{"compound": "SiC", "space_group": "P63mc", "system": "γ-line for a rigid shift of 1/3[2-1-10] on the (0001) plane, 4H polytype, shuffle set, 3% compressive strain normal to the slip plane, work against the constant normal stress included", "method": "LDA on r2SCAN geometries", "remark": "not checked against measurements", "unstable stacking energy, atoms relaxed only perpendicular to the fault plane [mJ/m²]": 4130}
{"compound": "Al–I bond cleavage (Al(Me-amd)I* → Al(Me-amd)* + I*) on the Al/Ir termination of IrAl(110)", "system": "Me-amd: N,N'-dimethylacetamidinate", "method": "RPBE//rev-vdW-DF2", "activation energy (E_a) relative to the adsorbed reactant state [eV]": 0.10}
{"compound": "non-crystalline In-Zn oxide of metal composition In:Zn = 1:2", "system": "In atom (bonded to 6 O; 2.98 Å from the defect) at interstitial H (charge -1; as a hydroxyl; nearest metals Zn at 2.4 Å, In at 2.4 Å, In at 2.8 Å, Zn at 3.0 Å and In at 3.0 Å)", "method": "r2SCAN", "remark": "such values missed their lab check, which had only other elements; a learned potential made the glass; it may ionize in a larger cell; metals trap two of the electrons, and in HSE06 such forms are almost never as stable as charge +1", "¹¹⁵In quadrupolar coupling constant C_Q [MHz]": 272, "EFG tensor asymmetry": 0.57}
{"compound": "Zn in place of one Ta atom 1.3 Å below the Al-terminated Al3Ta(110) surface", "system": "Zn relaxes off the site", "method": "BEEF-vdW on rescaled rev-vdW-DF2 geometries", "remark": "the same calculation in rev-vdW-DF2 missed its lab check on pure metals", "substitution energy of Zn for Ta relative to bulk Zn and bulk Ta [eV]": 1.38, "segregation energy E_seg with respect to the same type of site at a depth of 4.0 Å (negative if this site is favoured) [eV]": -0.50}
{"compound": "gaseous IrCl(CO)", "system": "name: carbonylchloroiridium", "method": "binary-encounter-Bethe (BEB) theory on Hartree-Fock orbitals with an ωB97M-V threshold", "remark": "not checked against measurements; Hartree-Fock's electronic state may differ from DFT's", "total electron-impact ionization cross section at 10 eV [Å²]": 0.0305, "total electron-impact ionization cross section at 12 eV [Å²]": 0.441, "total electron-impact ionization cross section at 15 eV [Å²]": 1.74, "total electron-impact ionization cross section at 20 eV [Å²]": 4.10, "total electron-impact ionization cross section at 30 eV [Å²]": 7.54, "total electron-impact ionization cross section at 50 eV [Å²]": 10.4}
{"compound": "pair of neutral He and Mo atoms in vacuum", "system": "collision treated classically, repulsive wall only, lowest state found, as a function of relative translational energy", "method": "scalar-relativistic PBE0", "remark": "not checked against measurements", "transport cross-section σ_tr at E = 100 eV [Å²]": 1.61, "transport cross-section σ_tr at E = 300 eV [Å²]": 0.811, "transport cross-section σ_tr at E = 1000 eV [Å²]": 0.325, "transport cross-section σ_tr at E = 3000 eV [Å²]": 0.113}
{"compound": "gas-phase ion-pair formation e⁻ + MoO(OMe) → Mo(OMe)⁺ + O⁻ + e⁻", "method": "CCSD(T)//ωB97X-D3(BJ)", "remark": "not checked against measurements; some of this molecule's thresholds have a large triples correction", "thermodynamic threshold (T = 0 K) [eV]": 12.60}
{"compound": "pristine molybdenum (110) substrate", "system": "C atom (in C2H6Ga; bonded to 3 H and Ga, and to Mo of the surface) of the adsorbed product of the step GaMe3 → GaMe2* + Me*, adsorption density 0.89 nm⁻²", "method": "RPBE ΔSCF on r2SCAN+rVV10 geometries", "remark": "not checked against measurements; the product may have lower forms", "C 1s XPS chemical shift vs. gas-phase Ga(CH3)3 (C bonded to 3 H and Ga) after adding the surface's pre-adsorption work function [eV]": -1.61}
{"compound": "the gas-phase dissociative electron attachment e⁻ + BMe2(OMe) → BMe2⁻ + OCH3", "method": "ωB97M-V//ωB97X-D3(BJ)", "remark": "not checked against measurements", "thermodynamic threshold (T = 0 K) [eV]": 5.80}
{"compound": "gas-phase ion-pair dissociation e⁻ + IrOF2 → IrF2⁺ + O⁻ + e⁻", "method": "CCSD(T)//ωB97X-D3(BJ)", "remark": "not checked against measurements; some of this molecule's thresholds have a large triples correction", "thermodynamic threshold (T = 0 K) [eV]": 13.37}
{"compound": "amorphous In-Ga-Zn oxide (In:Ga:Zn = 2:1:1)", "system": "In atom (bonded to 5 O; 3.70 Å from the defect) at an O vacancy holding two H (charge 0; as two H on metals; the missing O was bonded to 1 In, 1 Ga and 2 Zn; nearest metals In at 1.9 Å, Ga at 2.0 Å, Zn at 2.1 Å, Zn at 2.2 Å and Zn at 3.6 Å)", "method": "r2SCAN", "remark": "such values missed their lab check, which had only other elements; a learned potential made the glass", "¹¹⁵In quadrupolar coupling constant C_Q [MHz]": -252, "EFG tensor asymmetry": 0.71}
{"compound": "gas-phase abstraction from Al(CH3)3 by CH3 to form Al(CH2)(CH3)2 and CH4", "method": "ωB97M-V//ωB97X-D3(BJ)", "Eckart tunneling coefficient of the highest-lying transition state at 100 °C": 8, "Eckart tunneling coefficient of the highest-lying transition state at 200 °C": 3.3, "Eckart tunneling coefficient of the highest-lying transition state at 300 °C": 2.2, "Eckart tunneling coefficient of the highest-lying transition state at 400 °C": 1.8}